First-principles data

Zn2CdSe3 (Cc), (010) slab, 6.1-Å-thick slab by mBEEF (remark: doubtful: it includes the strain energy of another functional's geometry) => surface energy σ 0.35 J/m2
InZr4N3 (P63/mmc), V_Zr⁰ (3-fold site), supercell of 48 atoms by r2SCAN => avg. 1NN radial relaxation around the defect (+ outward, − inward) 0.070 angstrom, largest displacement of a host atom 0.097 angstrom
ZnAg6Au5 (Immm), (001) slab, 18.1-Å-thick slab by HSE06 (remark: doubtful: it includes the strain energy of another functional's geometry) => surface energy σ 0.89 J/m2
Ag2Se (Pnma), (100) slab, 10.5-Å-thick slab by HSE06 (remark: doubtful: the cells may differ in a second way, such as a distortion that only some of them made, so their differences needn't come from the stated change) => IP 5.84 eV
Na3Ba3SbBi2 (P31m) by DD-RSH-CAM => theoretical widest band gap in the vicinity of the Fermi level 1.167 eV, theoretical highest occupied to lowest unoccupied eigenvalue gap 1.167 eV
RuRh5Pd2 (I4/mmm), neutral Rh-on-Pd antisite, 32-atom cell, from the pure elements by PBEsol => E_form -0.03 eV
NiUSrBaO6 (F-43m) by TM => formation energy from the elements -2.76 eV atom⁻¹
AlPt3 (I4/mcm), Sb_Al, 1 of 8 replaced by LDA (remark: doubtful: it includes the strain energy of another functional's geometry) => substitution energy E_sub 2.01 eV